According to r2SCAN meta-GGA, a neutral vacant S site (site 1 of 3) in Pb1 S3 Sn2 [#2] (pure-element reservoirs, 36-atom supercell) has a formation enthalpy of 2.1 eV. At the WC level, the neutral Li interstitial in As1 Ga7 P4 Sb2 [#8] (pure-element reservoirs, 28-atom supercell) (remark: doubtful: it includes the strain energy of another functional's geometry) shows a formation enthalpy of 0.3 eV.